DFT results

ordered W0.25Mo0.75 (space group P4/mmm, tetragonal)
functional: r2SCAN
permittivity at 633 nm (ε1): 3.7
permittivity at 633 nm (ε2): 29

LaAg6Zn6 (space group Immm, orthorhombic)
functional: r2SCAN
reflectance (450 nm): 64 %
reflectance (550 nm): 71 %
reflectance (633 nm): 73 %
reflectance (650 nm): 74 %

Rb7CuAu4O2 (space group Immm)
functional: r2SCAN
electrons per atom (filled shells, Rb 4p): 6.0
band centre from the valence band top (filled shells, Rb 4p): -11.91 eV
electrons per atom (filled shells, Cu 3d): 9.5
band centre from the valence band top (filled shells, Cu 3d): -1.74 eV
electrons per atom (filled shells, Au 5d): 9.9
band centre from the valence band top (filled shells, Au 5d): -3.38 eV

Ca2(CO3)F2 (space group Pbcn)
functional: HSE06
calculated least direct gap: 7.42 eV
calculated band gap with spin-orbit coupling: 7.39 eV

Mg8Ir4B (space group Fd-3m, cubic)
functional: r2SCAN
volume: 17.3 Å³/atom

La2Pd3GaAl4 (space group P-4m2, tetragonal)
functional: r2SCAN
nearest neighbours (Pd–Al): 2.50 Å
nearest neighbours (Ga–Al): 2.60 Å
nearest neighbours (La–Al): 3.31 Å

EuOsIrSi2 (space group I-4m2, tetragonal)
functional: r2SCAN
net moment: 1.36 μB/atom

SrPdSi (space group P213, cubic)
functional: r2SCAN
elastic constant (C11): 96.6 GPa
elastic constant (C12): 63.6 GPa
elastic constant (C44): 33.0 GPa